Simulation summary

compound & case & theory & remark & log10 of the uptake rate on Cu(111) over that on SiOCH (150 °C) & log10 of the uptake rate on Cu(111) over that on SiOCH (250 °C) & log10 of the uptake rate on Cu(111) over that on SiOCH (350 °C) \\
\hline
bare Cu(111) versus methylated amorphous SiO$_{2}$ (SiOCH model) with 2.8 Si-CH$_{3}$ per nm² and 1.4 OH per nm² & initial uptake of bis(cyclopentadienyl)ruthenium after the inhibitor acetylacetone (enol) (100 Pa; a layer with a one-molecule gap in each cell wherever it stays), precursor at 10 Pa & transition-state theory on optB88-vdW//r2SCAN+rVV10 (no better than guessing on published processes) & r2SCAN+rVV10 missed its lab check on sticking probabilities; first steps on ideal surfaces, not a film's selectivity; one patch of a glass that a learned potential made; the slab may have a lower form; this approach missed its lab check on selectivity; uptake on Cu(111) is rough; uptake on SiOCH may be too low & 11.2 & 8.3 & 6.5 \\